Task: estimate the LAK on r2SCAN geometries result for an In atom (neighbours O at 2.10, 2.12, 2.16, 2.23, 2.24 and 2.41 Å; nearest metal Zn at 2.95 Å; 4.71 Å from the defect) at an O vacancy (charge +1; the missing O was bonded to 1 Ga and 3 Zn; nearest metals Ga at 1.8 Å, Zn at 2.1 Å, Zn at 2.9 Å, Zn at 3.1 Å and Ga at 3.3 Å) in amorphous InGaZnO$_{4}$ quenched at 3 K/ps (remark: a learned potential made the glass; it may ionize in a larger cell; this form is never the stable one in HSE06).
Answer: integrated s spin density within the atom's PAW sphere 0.002 electrons, p-projected spin density integrated over the atomic PAW sphere 0.001 electrons and l = 2 spin population in the atom's PAW augmentation sphere 0.000 electrons

Q: What does LAK on r2SCAN geometries give for an O atom (neighbours Zn at 1.90 Å (which has 3 O), Zn at 1.95 Å (4 O), In at 2.14 Å (6 O); 2.79 Å from the defect) at an O vacancy (charge +1; the missing O was bonded to 1 In and 3 Zn; nearest metals Zn at 1.7 Å, Zn at 1.7 Å, Zn at 1.9 Å, In at 2.4 Å and Ga at 3.6 Å) in amorphous indium gallium zinc oxide with an atomic ratio of In:Ga:Zn = 1:1:4 (remark: a learned potential made the glass; this form is never the stable one in HSE06)?
A: The integrated s spin density within the atom's PAW sphere is 0.008 electrons and the p-projected spin density integrated over the atomic PAW sphere is 0.078 electrons.

Q: What does HSE06 on r2SCAN geometries give for a Zn atom (neighbours O at 1.98, 2.01, 2.06 and 2.11 Å; nearest metal In at 2.97 Å; 2.02 Å from the defect) at an O vacancy (charge +1; the missing O was bonded to 2 Ga and 1 Zn; nearest metals Ga at 1.7 Å, Zn at 2.0 Å, Ga at 2.3 Å, Zn at 3.0 Å and In at 3.1 Å) in amorphous indium gallium zinc oxide with an atomic ratio of In:Ga:Zn = 2:1:2 (remark: a learned potential made the glass; it may ionize in a larger cell; this form is never the stable one in HSE06)?
A: The integrated s spin density within the atom's PAW sphere is 0.007 electrons, the p-projected spin density integrated over the atomic PAW sphere is 0.011 electrons and the l = 2 spin population in the atom's PAW augmentation sphere is 0.009 electrons.

Task: estimate the LAK on r2SCAN geometries result for an O atom (neighbours Ga at 1.84 Å (which has 4 O), Zn at 1.91 Å (4 O), Zn at 1.99 Å (5 O); 2.96 Å from the defect) at an O vacancy holding one H (charge 0; as H on metal; the missing O was bonded to 3 Ga; nearest metals Ga at 1.5 Å, Ga at 2.0 Å, Ga at 2.7 Å, Zn at 2.8 Å and Zn at 3.4 Å) in amorphous Ga-Zn oxide (Ga:Zn = 2:1) (remark: a learned potential made the glass; this form is never the stable one in HSE06).
Answer: integrated s spin density within the atom's PAW sphere 0.007 electrons and p-projected spin density integrated over the atomic PAW sphere 0.080 electrons

Task: estimate the r2SCAN result for an O atom (neighbours Ga at 1.81 Å (which has 4 O), Ga at 1.81 Å (3 O), Zn at 1.97 Å (4 O); 3.06 Å from the defect) at an O vacancy holding one H (charge 0; as H on metal; the missing O was bonded to 2 Ga and 1 Zn; nearest metals Ga at 1.8 Å, Ga at 1.9 Å, Zn at 2.6 Å, Ga at 3.5 Å and Zn at 3.6 Å) in amorphous indium gallium zinc oxide with an atomic ratio of In:Ga:Zn = 1:3:2 (remark: a learned potential made the glass; this form is never the stable one in HSE06).
Answer: integrated s spin density within the atom's PAW sphere 0.008 electrons and p-projected spin density integrated over the atomic PAW sphere 0.062 electrons

Q: What does LAK on r2SCAN geometries give for a Ga atom (neighbours O at 1.86, 1.88, 1.88 and 1.90 Å; nearest metal Ga at 2.89 Å; 4.12 Å from the defect) at an O vacancy holding one H (charge 0; as H on metal; the missing O was bonded to 2 Ga; nearest metals Ga at 1.2 Å, Ga at 2.2 Å, Ga at 3.2 Å, Ga at 3.5 Å and Ga at 3.5 Å) in Ga$_{2}$O$_{3}$ in the amorphous phase (remark: a learned potential made the glass; this form is never the stable one in HSE06)?
A: The integrated s spin density within the atom's PAW sphere is 0.005 electrons, the p-projected spin density integrated over the atomic PAW sphere is 0.004 electrons and the l = 2 spin population in the atom's PAW augmentation sphere is 0.000 electrons.

Task: estimate the r2SCAN result for an O atom (neighbours Ga at 1.94 Å (which has 5 O), Ga at 2.00 Å (4 O), Zn at 2.02 Å (5 O), Zn at 2.06 Å (5 O); 2.85 Å from the defect) at an O vacancy (charge +1; the missing O was bonded to 3 Ga; nearest metals Ga at 1.8 Å, Ga at 2.0 Å, Ga at 2.2 Å, Ga at 3.1 Å and Zn at 3.1 Å) in amorphous indium gallium zinc oxide with an atomic ratio of In:Ga:Zn = 1:4:1 (remark: a learned potential made the glass; it may ionize in a larger cell; this form is never the stable one in HSE06).
Answer: integrated s spin density within the atom's PAW sphere 0.012 electrons and p-projected spin density integrated over the atomic PAW sphere 0.039 electrons

Task: estimate the r2SCAN result for an H atom (neighbours Ga at 1.64 Å (which has 3 O), Zn at 1.96 Å (3 O); nearest O at 2.82 and 2.84 Å) at an O vacancy holding one H (charge 0; as H on metal; the missing O was bonded to 2 Ga and 1 Zn; nearest metals Ga at 1.8 Å, Zn at 2.0 Å, Ga at 2.9 Å, Zn at 3.0 Å and Zn at 3.1 Å) in a-Ga-Zn-O (cation ratio Ga:Zn = 1:1) (remark: a learned potential made the glass; this form is never the stable one in HSE06).
Answer: integrated s spin density within the atom's PAW sphere 0.005 electrons